DFT results

- Ca2ZnGa7 (P-4m2), neutral Zn-on-Ga antisite (site 1 of 5), 30-atom cell, from the pure elements: hybrid DFT (HSE06) (remark: doubtful: it includes the strain energy of another functional's geometry) energy of formation 0.0 eV
- ZnInNO (Pca2_1, #29), neutral indium-site vacancy, 32-atom cell, chemical potentials of the pure elements: DFT-PBEsol energy of formation 6.2 eV